Simulation summary

Compound & Symmetry & Case & Functional & Remark & Result \\
\hline
(100) Pb₄S₂SeTe surface & C2/m & film thickness 7.0 Å & PBEsol & - & surface energy per unit area 0.62 J/m2 \\
(100) YIrCoSi₂ surface & I4̄m2 & film thickness 9.9 Å & PET-OMat-S (machine-learned potential) & - & surface energy per unit area 2.00 J/m2 \\
CsNC & Amm2 & - & HSE06 & - & calculated minimum direct band gap 6.773 eV \\
MgCdSSe & P3m1 & substitutional Ag on the Cd site (Ag_Cd), site fraction 1/9 & PBE & doubtful: the moment doesn't fit the electron count, so bands are partly filled on this k-mesh & M_tot per cell 0.853 μ_B; largest atomic spin magnetic moment 0.145 μ_B \\
MoN & P63/mmc & W substituting for Mo (site 2 of 2), 1 in 16 & MACE-MPA-0 (machine-learned potential) & - & substitutional energy 0.31 eV \\
TaNbO₅ & Immm & neutral O vacancy (V_O) (site 1 of 5), 42-atom supercell & HSEsol & doubtful: the moment doesn't fit the electron count, so bands are partly filled on this k-mesh & calculated widest band gap in the vicinity of the Fermi level 3.001 eV; calculated energy gap between occupied and unoccupied states 0.000 eV; M_tot per cell 1.51 μ_B; largest atomic spin magnetic moment 0.201 μ_B \\
Na₂NiTiO₄ & P2/m & neutral antisite Ni on the Na sublattice (Ni_Na) (site 2 of 2), 32-atom supercell & PBE & - & M_tot per cell 9.003 μ_B \\
C11b WSi₂ & - & - & PBE & - & average DOS within approximately ±0.2 eV of the Fermi level 0.082 states/eV per atom \\